| Formula | Symmetry | Method | Result |
|---|---|---|---|
| ZnPdP2O7 | Imma | r²SCAN+SOC | energy separation of the spin-split valence bands 0.00 meV; coefficient α of the SOC-induced valence-band spin splitting 0.00 eV Å; spin-orbit-induced spin splitting in the conduction band 0.00 meV; conduction-band spin-splitting coefficient α 0.00 eV Å |
| C15H12N4O4 | P-1 | r²SCAN+SOC | energy separation of the spin-split valence bands 0.00 meV; coefficient α of the SOC-induced valence-band spin splitting 0.00 eV Å; spin-orbit-induced spin splitting in the conduction band 0.00 meV; conduction-band spin-splitting coefficient α 0.00 eV Å |
| orthorhombic LiAlOS | No. 26 | r²SCAN+SOC | energy separation of the spin-split valence bands 0.00 meV; spin-orbit-induced spin splitting in the conduction band 0.00 meV |
| orthorhombic Ca2ZnSb2 | No. 62 | r²SCAN+SOC | energy separation of the spin-split valence bands 0.00 meV; coefficient α of the SOC-induced valence-band spin splitting 0.00 eV Å; spin-orbit-induced spin splitting in the conduction band 0.00 meV; conduction-band spin-splitting coefficient α 0.00 eV Å |
| C15H9NO6 | P-1 | r²SCAN+SOC | energy separation of the spin-split valence bands 0.00 meV; coefficient α of the SOC-induced valence-band spin splitting 0.00 eV Å; spin-orbit-induced spin splitting in the conduction band 0.00 meV; conduction-band spin-splitting coefficient α 0.00 eV Å |
| trigonal TlPbSbCl6 | No. 163 | r²SCAN+SOC | energy separation of the spin-split valence bands 0.00 meV; coefficient α of the SOC-induced valence-band spin splitting 0.00 eV Å; spin-orbit-induced spin splitting in the conduction band 0.00 meV; conduction-band spin-splitting coefficient α 0.00 eV Å |
| orthorhombic ScInTe3 | No. 36 | r²SCAN+SOC | energy separation of the spin-split valence bands 0.00 meV; coefficient α of the SOC-induced valence-band spin splitting 0.14 eV Å; spin-orbit-induced spin splitting in the conduction band 6 meV; conduction-band spin-splitting coefficient α 0.35 eV Å |
| triclinic SrHgAs2O7 | No. 2 | r²SCAN+SOC | energy separation of the spin-split valence bands 0.00 meV; coefficient α of the SOC-induced valence-band spin splitting 0.00 eV Å; spin-orbit-induced spin splitting in the conduction band 0.00 meV; conduction-band spin-splitting coefficient α 0.00 eV Å |
| Na4HF3 | Pm-3m | r²SCAN+SOC | energy separation of the spin-split valence bands 0.00 meV; coefficient α of the SOC-induced valence-band spin splitting 0.00 eV Å; spin-orbit-induced spin splitting in the conduction band 0.00 meV; conduction-band spin-splitting coefficient α 0.00 eV Å |
| CoO2H | R-3m | r²SCAN+SOC | energy separation of the spin-split valence bands 0.00 meV; coefficient α of the SOC-induced valence-band spin splitting 0.00 eV Å; spin-orbit-induced spin splitting in the conduction band 0.00 meV; conduction-band spin-splitting coefficient α 0.00 eV Å |
| monoclinic RbKTe5 | No. 8 | r²SCAN+SOC | energy separation of the spin-split valence bands 0.00 meV; coefficient α of the SOC-induced valence-band spin splitting 0.06 eV Å; spin-orbit-induced spin splitting in the conduction band 12 meV |
| RbVO3 | Pbcm | r²SCAN+SOC | energy separation of the spin-split valence bands 0.00 meV; coefficient α of the SOC-induced valence-band spin splitting 0.00 eV Å; spin-orbit-induced spin splitting in the conduction band 0.00 meV; conduction-band spin-splitting coefficient α 0.00 eV Å |
| triclinic C20H19NO4S | No. 1 | r²SCAN+SOC | energy separation of the spin-split valence bands 0.00 meV; spin-orbit-induced spin splitting in the conduction band 0.00 meV |
| C15H14N2 | Fdd2 | r²SCAN+SOC | energy separation of the spin-split valence bands 0.00 meV; spin-orbit-induced spin splitting in the conduction band 0.00 meV |
| C22H16F6O2S2 | P-1 | r²SCAN+SOC | energy separation of the spin-split valence bands 0.00 meV; coefficient α of the SOC-induced valence-band spin splitting 0.00 eV Å; spin-orbit-induced spin splitting in the conduction band 0.00 meV; conduction-band spin-splitting coefficient α 0.00 eV Å |
| monoclinic Na2Al2SnS6 | No. 12 | r²SCAN+SOC | energy separation of the spin-split valence bands 0.00 meV; coefficient α of the SOC-induced valence-band spin splitting 0.00 eV Å; spin-orbit-induced spin splitting in the conduction band 0.00 meV; conduction-band spin-splitting coefficient α 0.00 eV Å |
| orthorhombic Na3NO4 | No. 61 | r²SCAN+SOC | energy separation of the spin-split valence bands 0.00 meV; coefficient α of the SOC-induced valence-band spin splitting 0.00 eV Å; spin-orbit-induced spin splitting in the conduction band 0.00 meV; conduction-band spin-splitting coefficient α 0.00 eV Å |
| monoclinic Sr2GeCl6 | No. 14 | r²SCAN+SOC | energy separation of the spin-split valence bands 0.00 meV; coefficient α of the SOC-induced valence-band spin splitting 0.00 eV Å; spin-orbit-induced spin splitting in the conduction band 0.00 meV; conduction-band spin-splitting coefficient α 0.00 eV Å |
| monoclinic SrYBr5 | No. 11 | r²SCAN+SOC | energy separation of the spin-split valence bands 0.00 meV; coefficient α of the SOC-induced valence-band spin splitting 0.00 eV Å; spin-orbit-induced spin splitting in the conduction band 0.00 meV; conduction-band spin-splitting coefficient α 0.00 eV Å |
| monoclinic RbNaInF5 | No. 15 | r²SCAN+SOC | energy separation of the spin-split valence bands 0.00 meV; coefficient α of the SOC-induced valence-band spin splitting 0.00 eV Å; spin-orbit-induced spin splitting in the conduction band 0.00 meV; conduction-band spin-splitting coefficient α 0.00 eV Å |
| trigonal K3AgMo2O8 | No. 164 | r²SCAN+SOC | energy separation of the spin-split valence bands 0.00 meV; coefficient α of the SOC-induced valence-band spin splitting 0.00 eV Å; spin-orbit-induced spin splitting in the conduction band 0.00 meV; conduction-band spin-splitting coefficient α 0.00 eV Å |
| monoclinic C3H5F5O2S | No. 14 | r²SCAN+SOC | energy separation of the spin-split valence bands 0.00 meV; coefficient α of the SOC-induced valence-band spin splitting 0.00 eV Å; spin-orbit-induced spin splitting in the conduction band 0.00 meV; conduction-band spin-splitting coefficient α 0.00 eV Å |
| orthorhombic PdO2 | No. 58 | r²SCAN+SOC | energy separation of the spin-split valence bands 0.00 meV; coefficient α of the SOC-induced valence-band spin splitting 0.00 eV Å; spin-orbit-induced spin splitting in the conduction band 0.00 meV; conduction-band spin-splitting coefficient α 0.00 eV Å |
| triclinic C16H14F6N4O6S2Te2 | No. 2 | r²SCAN+SOC | energy separation of the spin-split valence bands 0.00 meV; coefficient α of the SOC-induced valence-band spin splitting 0.00 eV Å; spin-orbit-induced spin splitting in the conduction band 0.00 meV; conduction-band spin-splitting coefficient α 0.00 eV Å |
| orthorhombic TlHBr | No. 71 | r²SCAN+SOC | energy separation of the spin-split valence bands 0.00 meV; coefficient α of the SOC-induced valence-band spin splitting 0.00 eV Å; spin-orbit-induced spin splitting in the conduction band 0.00 meV; conduction-band spin-splitting coefficient α 0.00 eV Å |
| monoclinic C18H18O | No. 4 | r²SCAN+SOC | energy separation of the spin-split valence bands 0.00 meV; spin-orbit-induced spin splitting in the conduction band 0.00 meV |
| RbIrTe2 | R-3m | r²SCAN+SOC | energy separation of the spin-split valence bands 0.00 meV; coefficient α of the SOC-induced valence-band spin splitting 0.00 eV Å; spin-orbit-induced spin splitting in the conduction band 0.00 meV; conduction-band spin-splitting coefficient α 0.00 eV Å |
| MgTiN2 | R-3m | r²SCAN+SOC | energy separation of the spin-split valence bands 0.00 meV; coefficient α of the SOC-induced valence-band spin splitting 0.00 eV Å; spin-orbit-induced spin splitting in the conduction band 0.00 meV; conduction-band spin-splitting coefficient α 0.00 eV Å |
| orthorhombic SrBi2Ta2O9 | No. 41 | r²SCAN+SOC | energy separation of the spin-split valence bands 8 meV; spin-orbit-induced spin splitting in the conduction band 5 meV; conduction-band spin-splitting coefficient α 0.22 eV Å |
| 6H-RbMgCl3 | - | r²SCAN+SOC | energy separation of the spin-split valence bands 0.00 meV; coefficient α of the SOC-induced valence-band spin splitting 0.00 eV Å; spin-orbit-induced spin splitting in the conduction band 0.00 meV; conduction-band spin-splitting coefficient α 0.00 eV Å |
| rhombohedral RhTe6I3 | No. 167 | r²SCAN+SOC | energy separation of the spin-split valence bands 0.00 meV; coefficient α of the SOC-induced valence-band spin splitting 0.00 eV Å; spin-orbit-induced spin splitting in the conduction band 0.00 meV; conduction-band spin-splitting coefficient α 0.00 eV Å |
| cubic LiVOsSi | No. 216 | r²SCAN+SOC | energy separation of the spin-split valence bands 6 meV; coefficient α of the SOC-induced valence-band spin splitting 0.23 eV Å; spin-orbit-induced spin splitting in the conduction band 0.00 meV |